DFT results

Q: What does DFT (PBEsol) give for kesterite-type Cu2ZnSnSe4 ((100) biaxial strain, ε_∥ = +3%, ε_⊥ = 0)?
A: The E(ε) − E(0) is 16.29 meV per atom and the average in-plane stress (tensile positive) is 3.708 GPa.

Q: What does LAK give for HfNbN2 (space group P-3m1) (remark: doubtful)?
A: The DOS within ~0.2 eV of E_F is 0.191 states/eV per atom.

Q: What does DFT (PBEsol) give for ordered Si0.5Sn0.5 (space group P6_3mc) (under uniaxial strain of +1% in the [1-100] direction) (remark: without LO-TO splitting)?
A: The highest-frequency Γ mode without LO–TO splitting is 340 cm^-1.

Q: What does DFT (PBE) give for CoAg2 (space group P-3m1) (remark: not the ground state)?
A: The DOS within ~0.2 eV of E_F is 0.821 states/eV per atom, the average Fermi velocity is 4.015 10⁵ m/s, the spin polarisation in the vicinity of the Fermi level is -65.25 % and the highest spin magnetic moment among all atomic sites is 1.774 Bohr magnetons.